the reaction SiH2CH3* → SiHCH3* + H* on Si-terminated NbSi2(10-12)
functional: RPBE//rev-vdW-DF2
remark: further bonds break past the saddle
activation barrier relative to the adsorbed reactant: 0.06 eV

sinoite (N2OSi2), argon in an interstitial position (Ar_{i}), with the pure elements as reservoirs
functional: rev-vdW-DF2 with HSE06 band edges
remark: a lower state may be missing; not checked against measurements
defect formation energy with E_F halfway between the VBM and CBM: 2.27 eV
energetically most favorable charge state, Fermi level halfway between VBM and CBM: 0.00 e

the reaction OH* → H* + O* on Co/Si-terminated CoSi(100) precovered with 15.4 Si per nm², 1.17 nm² cell
functional: harmonic transition-state theory on r²SCAN+rVV10//rev-vdW-DF2
remark: the same calculation in rev-vdW-DF2 missed its lab check on clean surfaces' barriers; the surface itself rearranges; the layer rearranges into a higher form than its reference, and a lower one may exist; the barrier may be too high, as the path starts above the reactants' lowest state; the slab's lower magnetic state isn't used
log10 of the site-normalized backward rate constant in s⁻¹ at unit coverages, 300 °C: -1.8

a-Ga-Zn-O (Ga:Zn = 2:1) containing an O_i defect, at a site where it rests at charge 0 as a peroxide ion, with O bonded to Ga at 1.86 Å, Ga at 1.92 Å, and O bonded to Ga at 2.04 Å, Zn at 2.11 Å
functional: HSE06 (relaxed in HSE06)
remark: a learned potential made the glass; not checked against measurements, and a related check on crystals missed; the RPA puts such levels lower in energy; one site in one model
E_c − ε(0/-2): 1.81 eV

interstitial H in amorphous Ga-Zn oxide (Ga:Zn = 1:5), 150-atom sample no. 4
functional: DD-PBE0
remark: a learned potential made the glass; not checked against measurements
E_CBM − ε(+1/-1) for the lowest-energy site at each q (hydride only at q = -1): 0.03 eV
(+1/-1) charge transition level below the conduction band minimum, between the most stable site of each charge state: 0.03 eV

EtI adsorbed on bare β-Mo2N(001), coverage 0.69 per nm², intact
functional: r²SCAN+rVV10
remark: the surface is metastable, as it has a lower form; at best metastable, as a reacted form is lower in r2SCAN+rVV10
d_min(I_ads-Mo_surf): 2.87 Å
largest Δd(I-C) on adsorption: 0.168 Å
largest C-C bond length change upon adsorption: -0.012 Å
largest Δd(C-H) on adsorption: 0.008 Å

amorphous oxide of In and Ga in the atomic ratio 3:1, In atom (bonded to 5 O at 2.03 to 2.31 Å), defect-free, quenched sample 4
functional: r²SCAN with semicore states
remark: such values missed their lab check, which had only other elements; a learned potential made the glass
indium-115 quadrupolar coupling C_Q: 306 MHz

amorphous SiO2 with 4.1 OH per nm², gain peak (mostly the bend of OH bonded to Si) in the infrared difference spectrum (after less before, reacting groups only, field normal to the surface, 20 cm-1 line width) of the step O-H* + O-Hf(C5H5)(NMe2)2* → (O)2Hf(C5H5)(NMe2)* + HNMe2 (earlier: HfCp(NMe2)3 binds at O-H and loses NMe2 as HNMe2), 1.5 nm² cell
functional: r²SCAN+rVV10
remark: such values missed their lab check in r2SCAN+rVV10; one small patch, and a learned potential made the glass; the product may have lower forms
harmonic frequency: 1135 cm-1

aqueous cleavage of the Si-Cl bond of Si(OSiH3)2(OH)-Cl (a cluster model of SiO2 with leftover Cl) by F⁻, 3 further explicit waters, etchant at 1 mol/L, associative path
functional: ωB97M-V/SMD//B3LYP-D4
remark: this method missed its lab check; the change with temperature is unreliable
activation free energy at 80 °C (largest rise from the reactants or any earlier minimum): 34.9 kJ mol⁻¹
log10 k (Eyring, per bond, k in s⁻¹, 80 °C, 1 M etchant): 7.7

orthorhombic MoP2 (Cmc21), r2SCAN structure, axes a < c < b
functional: LAK + Boltzmann transport with a constant relaxation time
remark: the same calculation in r2SCAN missed its lab check on Hall coefficients for a constant mean free path; a component's sign depends on the scattering that is assumed; so anisotropic that a polycrystal's value can lie far from the mean
ordinary R_H (B ∥ a, B → 0, 295 K): -32.6 ×10⁻¹⁰ m³/C
weak-field ordinary Hall coefficient at 295 K with the magnetic field along the b axis: -10.5 ×10⁻¹⁰ m³/C
ordinary Hall resistivity per unit field ρ_H/B at 295 K for weak B along c (negative for electron-like conduction): -33.6 ×10⁻¹⁰ m³/C
ordinary ⟨R_H⟩ (295 K, B → 0, orientation average): -25.6 ×10⁻¹⁰ m³/C

a regular Si-Si bond near the interface of Si4O5N2 on Si(001), 0.1 Å into the amorphous Si4O5N2 from interface 2, total charge 0, reaction: Si-Si + H2 → Si-H + H-Si
functional: r²SCAN + harmonic transition-state theory
remark: one path at one site in one model; more than one step, with one saddle converged; only H's modes are counted; no tunnelling; not checked against measurements
deuterium kinetic isotope effect (k_H/k_D) on the forward rate constant at 125 °C: 2.5
deuterium kinetic isotope effect (k_H/k_D) on the forward rate constant at 400 °C: 2.2
deuterium kinetic isotope effect (k_H/k_D) for the backward reaction at 125 °C: 3.5
deuterium kinetic isotope effect (k_H/k_D) for the backward reaction at 400 °C: 2.2

isolated V⁰–W⁰ atom pair, lowest electronic state found, head-on collision, by centre-of-mass energy
functional: scalar-relativistic CCSD(T)
remark: not checked against measurements; lacks spin-orbit coupling, which matters here
r_min at 1 eV: 1.552 Å
r_min at 3 eV: 1.499 Å
r_min at 10 eV: 1.390 Å
r_min at 30 eV: 1.241 Å

low-density amorphous structure of InGaZnO4 at 5.53 grams per cubic centimetre, In atom (neighbours O at 2.09, 2.12, 2.12, 2.21 and 2.51 Å; nearest metal Ga at 3.13 Å; 2.74 Å from the defect) at interstitial H (charge +1; as a hydroxyl; nearest metals Zn at 2.5 Å, In at 2.6 Å, In at 2.6 Å, In at 2.7 Å and Ga at 2.9 Å)
functional: LAK ΔSCF on r²SCAN geometries
remark: not checked against measurements; a learned potential made the glass; without the cell's charged background, about 0.2 eV higher per unit of positive charge
indium 3d core-level binding energy minus its mean value in the film without defects: 0.71 eV

the aqueous oxidation of the Ge-Si bond of GeH(SiH3)F-SiH3 (a cluster model of SiGe) by H2O2, 3 further explicit waters, etchant at 1 mol/L, an alternative to the lowest path found, multistep oxidation
functional: PBE0-D3(BJ)/SMD//B3LYP-D4
remark: this method missed its lab check; ωB97M-V's barriers for Ge and SiGe are far above those from measured etch rates
activation free energy at 25 °C (largest rise from the reactants or any earlier minimum): 95.1 kJ mol⁻¹

amorphous Ga-Zn oxide (Ga:Zn = 1:1), Zn atom (bonded to 4 O; 3.74 Å from the defect) at an O vacancy holding one H (charge +1; as H on metal; the missing O was bonded to 1 Ga and 3 Zn; nearest metals Zn at 1.7 Å, Zn at 1.8 Å, Zn at 2.6 Å, Ga at 3.2 Å and Ga at 3.2 Å)
functional: r²SCAN
remark: not checked against measurements; a learned potential made the glass; includes a lasting rearrangement of the glass; without the cell's charged background, about 0.2 eV higher per unit of positive charge; with the core hole its sign may differ
initial-state ΔBE(Zn 1s) vs. the Zn mean in the defect-free film: 0.30 eV
initial-state ΔBE(Zn 1s) vs. the same atom without the defect: 0.12 eV

amorphous HfO2 with 6.7 OH per nm², p-toluidine adsorbed, 1.19 nm² cell
functional: transition-state theory on rev-vdW-DF2//r²SCAN+rVV10
remark: not checked against measurements; one patch of a glass that a learned potential made
Arrhenius E_a for molecular desorption at 250 °C: 1.18 eV
log10(k_des/s⁻¹) for molecular desorption at 150 °C: 4.8
log10(k_des/s⁻¹) for molecular desorption at 250 °C: 7.5
log10(k_des/s⁻¹) for molecular desorption at 350 °C: 9.3
log10(k_des/s⁻¹) for molecular desorption at 450 °C: 10.6